Calculated properties

formula; system; functional; remark; result
MoO₂Br₂* dissociation to MoO₂Br* + Br* on O/Mo(110) with 6.2 O atoms/nm²; 1.12 nm² surface supercell; r²SCAN+rVV10//rev-vdW-DF2; "the same calculation in rev-vdW-DF2 missed its lab check on clean surfaces' barriers; the layer rearranges into a higher form than its reference, and a lower one may exist; it may split as it lands"; activation barrier from the adsorbed reactant 0.37 eV
reaction AlH2(iPr-amd)* → AlH2* + iPr-amd* on Al-terminated θ-CuAl2(001); iPr-amd: N,N'-diisopropylacetamidinate; optB88-vdW//rev-vdW-DF2; "the same calculation in rev-vdW-DF2 missed its lab check; the barrier may be too low, as DFT didn't follow the whole path; DFT didn't follow the whole path"; "activation barrier from the adsorbed reactant 0.80 eV; energy of the transition state relative to the gas-phase reactant -1.10 eV"